DFT results

Q: What does HISS give for an O-O dimer formed by self-trapped holes (peroxide, defect charge +2) in a-Ga2O3 (on atoms within a few Å of an O site at the top of the valence band, originally bonded to Ga at 1.84 Å, Ga at 1.90 Å) (remark: a learned potential made the glass; not checked against measurements, and a related check on crystals missed; one site in one model; includes a lasting rearrangement of the glass)?
A: The (2+/0) defect level below the bottom of the conduction band is 2.86 eV and the (2+/0) defect level above the top of the valence band is 1.62 eV.